DFT results

PET-OMat-S (machine-learned potential) predicts that CoIr (No. 123) (remark: doubtful: the cell and its end members may not have kept one structure) has a mixing energy relative to Ir and Co in the Fm3̄m structure of 24.80 meV atom⁻¹.